Calculated properties

Ni3InAl2, film with its surfaces parallel to the (110) planes, ~8 Å thick, indexed on the ordered crystal's axes, outermost Al replaced by Ga
functional: PBEsol
WF: 4.69 eV

monoclinic Sn4GeSiC2 (Pm)
functional: PET-OMat-S (machine-learned potential)
V/N: 23.4 Å^3/atom

HfZrN2 (P63/mmc)
functional: PBEsol
V/N: 11.6 Å^3/atom

tetragonal Mg2Au9Zn (P4/mmm), neutral Mg-site vacancy, 24-atom simulation cell
functional: HSE06
density of states N(E) averaged over approximately E_F ± 0.4 eV: 0.249 states/eV per atom

rocksalt PbS, Tl dopant on a Pb site, on 1 of 16 sublattice sites
functional: r2SCAN
computed largest spacing between adjacent energy levels near the Fermi level: 0.222 eV
computed E_LUMO − E_HOMO: 0.000 eV
experimental value: undoped PbS (Fm-3m): band gap 0.41 eV (direct)

monoclinic Cd3ZnS4 (Pm), neutral Cd-site vacancy (site 2 of 6), 32-atom cell, chemical potentials of the pure elements
functional: HSE06
remark: doubtful: it includes the strain energy of another functional's geometry
E_form: 4.92 eV

clinopyroxene MgGeO3 (C2/c), B dopant on a Ge site, x_B = 25%
functional: AM05+SOC
net spin magnetisation per cell: 1 μB
maximum local spin moment: 0.570 μB
largest single-atom μ_orb (magnitude): 0.006 μB

tetragonal Zr2PtSi2(100) surface (P4/mbm), 12.7-Å-thick slab
functional: PET-OMat-S (machine-learned potential)
surface energy γ: 1.83 J m-2

tetragonal Ni2CuAl3 (P4/mmm), Mn dopant on a Cu site, on 1 of 4 sublattice sites
functional: BLYP
remark: doubtful: it includes the strain energy of another functional's geometry
energy of substitution: -0.15 eV

tetragonal TiTaMo2 (P4/mmm), neutral Ta-site vacancy, 32-atom cell, chemical potentials of the pure elements
functional: BEEF-vdW
remark: doubtful: it includes the strain energy of another functional's geometry
E_form: 3.48 eV

tetragonal Cs2TaClBr5 (I4mm)
functional: v2-sregTM
density of states N(E) averaged over approximately E_F ± 0.4 eV: 0.801 states/eV per atom

monoclinic Pd8Au3 (C2/m), Pt dopant on an Au site (next to 12 Pd), on 1 of 9 sublattice sites
functional: GAM
density of states N(E) averaged over approximately E_F ± 0.4 eV: 1.508 states/eV per atom

hexagonal InAl2C(10-10) surface (P6_3/mmc), 10.8-Å-thick slab
functional: HSE06
density of states N(E) averaged over approximately E_F ± 0.2 eV: 0.238 states/eV per atom

rhombohedral Co2Sb3 (R-3c)
functional: r2SCAN
cell length a: 6.484 Å
lattice constant c: 15.72 Å
crystal density: 8.410 g/cm³
avg. NN distance r_NN: 2.506 Å
shortest nearest-neighbor distance: 2.506 Å

hexagonal NbAu2 (P6/mmm), Zr dopant on an Au site, x_Zr = 8.33%
functional: r2SCAN
density of states N(E) averaged over approximately E_F ± 0.4 eV: 0.598 states/eV per atom

orthorhombic KNbO3
functional: BLYP
computed largest spacing between adjacent energy levels near the Fermi level: 2.114 eV
computed E_LUMO − E_HOMO: 2.114 eV

cubic ScHfZn2(110) surface (Fm-3m), 6.9-Å-thick slab
functional: PBEsol
surface energy γ: 1.66 J m-2

tetragonal TaNb4Cu4Si4 (I4/m), neutral Si-site vacancy, 26-atom cell, chemical potentials of the pure elements
functional: r2SCAN
E_form: 3.68 eV

tetragonal CeSnS4 (P4/mmm)
functional: MS1
V/N: 23.1 Å^3/atom

Ta2NbMo2S10 (Cm)
functional: r²SCAN+D3(BJ)
formation energy from the elements: -1.20 eV atom⁻¹

Hf2Si, film with its surfaces parallel to the (100) planes, thickness ~10 Å, Nb replacing the outermost Hf atoms
functional: WC
WF: 3.70 eV

tetragonal Na2RaSnSe4 (I-42m)
functional: HSE06
V/N: 31.1 Å^3/atom

HfSnGe2O8 (Cmmm), (010) surface, 9.9 Å film
functional: r2SCAN
IP: 7.35 eV

orthorhombic Ag2SnSSe2(010) surface (Cmc2_1), 3.6-Å-thick slab
functional: r²SCAN+rVV10
surface energy γ: 0.38 J m-2

scheelite-type HfGeO4, Pd dopant on a Hf site, on 1 of 8 sublattice sites
functional: MACE-MPA-0+D3(BJ) (machine-learned potential)
energy of substitution: 12.42 eV

Cu2Ge3O8 (C2/m), (100) surface, 9.6 Å film
functional: r2SCAN
remark: not the ground state
IP: 6.27 eV

tetragonal RhCo4(101) surface (I4/mmm), 10.1-Å-thick slab
functional: r2SCAN
net magnetic moment μ: 1.70 μB per atom

A15 Nb3Ge, Au dopant on a Ge site, on 1 of 8 sublattice sites
functional: AM05
density of states N(E) averaged over approximately E_F ± 0.4 eV: 1.067 states/eV per atom

orthorhombic TaPd3(100) surface (Pmmn), 9.1-Å-thick slab
functional: EAM (force field)
surface energy γ: 1.41 J m-2

tetragonal CoNi2Cu (P4/mmm)
functional: r2SCAN
bulk elastic modulus: 200 GPa

monoclinic YIn2SnSe4 (P2/m), Bi dopant on a Sn site, on 1 of 4 sublattice sites
functional: HISS
density of states N(E) averaged over approximately E_F ± 0.4 eV: 0.170 states/eV per atom

Fe15GaAl4 (P4/mmm)
functional: optB88-vdW
remark: doubtful: it includes the strain energy of another functional's geometry
formation energy from the elements: -0.17 eV atom⁻¹